interstitial H near the interface of SiO2 on the polar faces of GaN, 1.8 Å into the amorphous SiO2 from interface 1, the Ga face, (0001), of GaN against SiO2, bonded to 1 O at charge +1, bonded to 1 Si at charge -1 / DFT-HSE06 (remark: one site in one model; includes a wider rearrangement of the stack; the H stays a proton, with its electrons on the stack's own atoms; its depth differs with its charge; this method missed its lab check) / effective correlation energy U (charge 0): -1.74 eV
substitutional C on the Si site near the SiO2/4H-SiC(11-20) interface, at a depth of 0.6 Å in amorphous SiO2 from interface 2, with 1 C and 3 O nearest neighbors / HISS (remark: one site in one model; involves a charge that breaks a bond of the interface's own; its depth differs with its charge; the same calculation in HSE06 missed its lab check) / effective correlation energy U (charge -1): 0.42 eV